Formula, Symmetry, experiment, Functional, Result
NaH, P63/mmc, "NaH (Fm-3m): cohesive energy 1.98 eV per atom; NaH (rock salt, Fm-3m): density 1.38 g/cm³ (direct determination)", r2SCAN meta-GGA, mass per unit volume 1.22 g/cm^3; atomisation energy per atom 1.96 eV atom⁻¹
BiMgO(BO3), #60, -, r2SCAN+rVV10, mass per unit volume 5.82 g/cm^3; energy above the convex hull of competing phases 21 meV per atom; atomisation energy per atom 5.47 eV atom⁻¹
Li6NiZn2Ge3, #44, -, r2SCAN meta-GGA, mass per unit volume 4.64 g/cm^3; energy above the convex hull of competing phases 18 meV per atom; atomisation energy per atom 2.76 eV atom⁻¹; density of states at the Fermi level 0.24 per eV per atom
SrNbN2, #166, -, r2SCAN meta-GGA, mass per unit volume 6.52 g/cm^3; atomisation energy per atom 5.60 eV atom⁻¹; density of states at the Fermi level 0.444 per eV per atom
KSn2Sb2, #166, -, r2SCAN+rVV10, mass per unit volume 5.21 g/cm^3; energy above the convex hull of competing phases 23 meV per atom; atomisation energy per atom 2.95 eV atom⁻¹; density of states at the Fermi level 0.44 per eV per atom
SrAlSi, P-6m2, -, r2SCAN meta-GGA, mass per unit volume 3.18 g/cm^3; energy above the convex hull of competing phases -35 meV per atom; atomisation energy per atom 3.82 eV atom⁻¹; density of states at the Fermi level 0.38 per eV per atom
(HF)4(ClF), #8, -, r2SCAN+D4, mass per unit volume 1.93 g/cm^3; energy above the convex hull of competing phases 34 meV per atom
ZnB2S4, #82, -, r2SCAN meta-GGA, mass per unit volume 3.25 g/cm^3; atomisation energy per atom 4.27 eV atom⁻¹
Li4Sr3Mg13P4, P4/nmm, -, r2SCAN meta-GGA, mass per unit volume 2.32 g/cm^3; energy above the convex hull of competing phases 48 meV per atom; atomisation energy per atom 2.48 eV atom⁻¹; density of states at the Fermi level 0.23 per eV per atom
Zr2PTe2, #164, -, r2SCAN+rVV10, mass per unit volume 6.09 g/cm^3; energy above the convex hull of competing phases 5 meV per atom; atomisation energy per atom 5.39 eV atom⁻¹; density of states at the Fermi level 0.33 per eV per atom
Sr2GeP4, #122, -, r2SCAN meta-GGA, mass per unit volume 3.55 g/cm^3; energy above the convex hull of competing phases 47 meV per atom; atomisation energy per atom 3.80 eV atom⁻¹
RbLiS, P4/nmm, -, r2SCAN meta-GGA, mass per unit volume 2.92 g/cm^3; energy above the convex hull of competing phases -29 meV per atom; atomisation energy per atom 3.15 eV atom⁻¹